Calculated properties

bilayer of GaSe-type In2SeTe (Se-In-In-Te from the bottom) in AbbA AbbA stacking, stacking sequence read from the bottom up, capital letters denote anions by optB86b-vdW (remark: not checked against measurements) → electrostatic potential jump from the vacuum below to the vacuum above 592.5 mV
otherwise H-covered diamond(110), reaction PH3(g) → PH2* + H* (dissociative adsorption) at two bonded surface atoms (bare C and bare C), 1.07 nm² cell by HSE06-D3(BJ)//r2SCAN+rVV10 (remark: not checked against measurements) → E_ads before reaction (negative = bound) -0.29 eV, energy of the product relative to the separated reactants -2.64 eV
a-InGaZnO4 with 6.9 surface OH sites per nm², band of the antisymmetric C-H stretch of CH2 bonded to C and N (2 modes per cell) at the reacting site before the step O-SiH2(NEt2)* + H2O → O-SiH2(OH)* + HNEt2 (earlier: SiH2(NEt2)2 binds at O-H and loses NEt2 as HNEt2), A_cell = 1.2 nm² by r2SCAN+rVV10 (remark: such values missed their lab check in r2SCAN+rVV10; one small patch, and a learned potential made the glass) → harmonic band position averaged over modes with intensities as weights 3040 cm^-1, anharmonic vibrational frequency in the Morse approximation 2910 cm^-1, ω_harm (D in place of H) 2253 cm^-1
gas-phase formation of Ti(C2H5)(CH3)Cl2 and Al(C2H5)2Cl from Ti(CH3)Cl3 and Al(C2H5)3 via ligand exchange by PW6B95-D3(BJ) on a saddle from the learned potential OrbMol-v2 (remark: not checked against measurements; DFT didn't confirm this saddle) → electronic energy of the transition state for step 2 of 2 on the singlet pathway relative to the separated reactants -35.1 kJ/mol
hydroxylated (-111) face of monoclinic-phase HfO2 with singly coordinated OH at 2.3 nm⁻² and bridging OH at 2.3 nm⁻², band of the O-H stretch of hydrogen-bonded OH bonded to two Hf (the lower in wavenumber of 2 such; one mode per cell) at the reacting site after the step O-H* + Si(nPr)Cl3 → O-Si(nPr)Cl2* + HCl, A_cell = 1.3 nm² by r2SCAN+rVV10 (remark: the product may have lower forms) → average bond length for the stretching mode 0.989 Å, Cartesian IFC between the bonded atoms in the bond direction 37.0 eV/Å², H···O H-bond distance 1.79 Å
titanium aluminum nitride (Ti2AlN) (P6_3/mmc), rhodium on the aluminum site by optB86b-vdW on r2SCAN geometries (remark: not checked against measurements) → dissolution energy of Rh with elemental bulk Rh and Al as reference states 0.00 eV
interstitial hydrogen in amorphous indium silicon oxide (In:Si = 14:1), averaged over O sites with O–In coordination number 3 by r2SCAN (remark: a learned potential made the glass; not checked against measurements) → E − ⟨E⟩ over O sites at q = +1 -0.35 eV
In_P near the interface of pseudomorphic In0.5Ga0.5As on InP(001), 5.2 Å inside the InP layer from interface no. 1, 4-fold In coordination by HSE06 (remark: one site in one model; this method missed its lab check) → 0/-1 CTL relative to the InP VBM 0.93 eV, (0/-1) charge transition level below the CBM of InP 0.39 eV
gallium(III) antimonide (GaSb) (F-43m), recoil event initiated on the antimony sublattice, 144-atom simulation box at 0 K, one trajectory at recoil energy 14.3 eV, 4 bonded Ga neighbours, knock-on along [-0.2 -1 -0.57] at 29° to the direction towards one of them, Ga atom 2.3 Å forward along the recoil axis and 1.3 Å off it by HSE06 on r2SCAN geometries (remark: not checked against measurements) → highest potential energy of any trajectory frame, referenced to the ideal crystal 12.26 eV
iridium(IV) oxide (IrO2) (P4_2/mnm), bound N–vacancy pair, with the vacancy on the Ir site, by r2SCAN (remark: not checked against measurements) → log₁₀ cv for 50% N trapping at 100 °C (cv in vacancies per host atom) -37.4, log₁₀ cv for 50% N trapping at 400 °C (cv in vacancies per host atom) -20.8, log₁₀ cv for 50% N trapping at 800 °C (cv in vacancies per host atom) -13.1
the gas-phase silylation Sc(N(CH3)2)3 + SiH4 → Sc(N(CH3)2)2(SiH3) + HN(CH3)2 by ωB97M-V//ωB97X-D3(BJ) (remark: not checked against measurements; the saddle lies below the separated products) → H(TS) − H(separated reactants) at 298 K on the singlet (S = 0) surface 51.1 kJ/mol
wurtzite aluminium nitride, germanium on the aluminum site neighboring a nitrogen monovacancy, charge +1, spin 1/2, about Cs symmetry, nucleus: N with 3 Al at 1.90 to 1.92 Å and 1 Ge at 1.93 Å, 1.93 Å from the atom with the most spin, mean of 2 alike by r2SCAN on HSE06 geometries (remark: in a test radical the isotropic part was over 25% off the all-electron value) → a_iso(¹⁴N) 16.1 MHz, dipolar hyperfine coupling T of ¹⁴N (A∥ = A_iso + 2T) 2.62 MHz
clean TiN(100) surface, F atom (bonded to Si, and to Ti of the surface; one of 2 alike) of intact adsorbed SiF2, surface concentration Γ = 0.86 nm⁻² by r2SCAN ΔSCF on r2SCAN+rVV10 geometries (remark: its lab check passed, but had no case like this) → F 1s BE (vs. EF, one-point calibration to experiment) 686.22 eV
N dangling bond with two Si back-bond partners near the nitrided SiO2 on Si0.75Ge0.25(110) interface, the Si0.75Ge0.25 strained to Si, 0.3 Å into the amorphous SiO2 from interface 2, total charge 0, reaction: N-H → bare N + H on a nearby anion by HSE06 + transition-state theory with a kT/h prefactor (remark: one path at one site in one model; not checked against measurements) → log₁₀ of the forward reaction rate (s⁻¹) including zero-point energy at 125 °C -15.2, log₁₀ of the forward reaction rate (s⁻¹) including zero-point energy at 400 °C -3.5
ordered Mg0.5Zn0.5Se (P-4m2), zirconium on the magnesium site, atomically ordered alloy by DD-RSH-CAM → emission linewidth at 300 K for hole capture by the +1 charge state 0.36 eV
rutile TiO2 (P42/mnm), Fe on Ti's site, net spin 4 μB at charge 0 and 5 μB at charge -1 by HISS (remark: a lower electronic state was found; depends on the cell's size; such values missed their lab check) → 0 K emission peak width (FWHM) for capture of a CBM electron by the 0 charge state 0.66 eV
substitutional phosphorus on an tantalum site in a-Ni50Ta50, site-averaged by PBEsol on r2SCAN geometries (remark: not checked against measurements; a learned potential made the glass; only 1 site gave a value; sites were chosen for an easy hop of the host's atom) → impurity–vacancy binding energy with a neighboring V_Ta (positive values mean attraction) -0.02 eV
amorphous In-Ga-Zn-O (In:Ga:Zn = 2:1:3), O atom (of a hydroxyl; neighbours Zn at 2.10 Å (which has 4 O), In at 2.24 Å (6 O), In at 2.30 Å (6 O); H at 0.984 Å; 0.98 Å from the defect) at interstitial H (charge +1; as a hydroxyl; nearest metals Zn at 2.4 Å, Zn at 2.4 Å, In at 2.5 Å, In at 2.6 Å and In at 2.7 Å) by r2SCAN (remark: such values missed their lab check; a learned potential made the glass) → ¹⁷O quadrupolar coupling constant C_Q -5.46 MHz, η (EFG) 0.56
interstitial Bi in amorphous Ta40W35Si25, initially placed in the largest voids and relaxed, averaged over sites by RPBE on r2SCAN geometries (remark: the same calculation in r2SCAN missed its lab check; a learned potential made the glass; other atoms move most in some hops; the glass settled further at some sites; some hops don't start from their lowest state; single hops understate the barrier to diffusion) → migration barrier of the lowest-energy single hop, relative to its starting site 1.38 eV, solution energy at the saddle point of the lowest-barrier hop, relative to bulk Bi 4.70 eV
low quartz (silicon(IV) oxide), carbon on the oxygen site neighboring carbon on the silicon site, lowest-energy structure taken separately for each charge by DD-r2SCAN (remark: not checked against measurements) → relaxation volume at charge +1, Fermi level at the top of the valence band -22.5 Å^3, relaxation volume (charge state +1, electron reservoir at the CBM) -1.8 Å^3
ordered Hf0.5Zr0.5O2 (Pc), antimony on the hafnium site, polar o-phase, (001) planes stacked Hf/Zr/Hf/Zr, q = 0, spin state S = 1/2, local symmetry ~C1 by DD-PBE0 on HSE06 geometries (remark: this charge is never the stable one) → integrated spin density summed over all Hf sites 0.02 electrons, integrated spin density summed over all O sites 0.61 electrons, integrated spin density summed over all Sb sites 0.33 electrons, integrated spin density summed over all Zr sites 0.04 electrons
missing O atom with 2 H atoms added, near the boundary of monoclinic HfO2(001) on amorphous SiO2, d = 5.9 Å from interface 1 into m-HfO2 by HISS (remark: one site in one model; its depth differs with its charge; the same calculation in HSE06 missed its lab check) → defect level (+2/0) measured from the valence band edge of monoclinic HfO2 4.78 eV, defect level (0/-2) measured from the valence band edge of monoclinic HfO2 6.00 eV
amorphous In-Ga-Zn-O (In:Ga:Zn = 3:1:1), O atom (of those within 4 Å) whose 1s level changes most at an O vacancy holding one H (charge -1; with two electrons trapped on metals) by HSE06 ΔSCF on r2SCAN geometries (remark: not checked against measurements; a learned potential made the glass; most sites may ionize in a larger cell; some sites aren't minima in HSE06; some sites include a lasting rearrangement of the glass; most sites are probably less stable than at charge +1) → 1σ spread of the O 1s core-level binding-energy shift over 30 sites 0.52 eV
a-SiCN:H with 21 at.% H (modeled as Si46N32C26H28), one Xe atom, at one cell's bottleneck, in a ring of 10 Si, 6 C and 4 N atoms, centred 1.83 Å from the nearest atom of the undisturbed glass, closest contact Xe to H 2.49 Å by r2SCAN+rVV10 (remark: not checked against measurements; the glass is a bond-switching model; counted from a lower form of the glass) → diffusion barrier (highest point on the lowest-barrier path through the glass, relative to the lowest-energy site) 1.82 eV